Computed values

r2SCAN predicts that Zn₃Au₂Ni in P4/mmm, tetragonal has a heat of formation of -0.21 eV atom⁻¹.

HSE06 predicts that Sc₃Cu₃SeS₅ in P31m, trigonal has a calculated Eg (direct) of 1.202 eV.